Computed values

[r2SCAN+SOC] TiTa₂Mo₆ intermetallic (P3̄1m, no. 162), (101̄0)-oriented surface, film thickness 13.3 Å: work function = 4.58 eV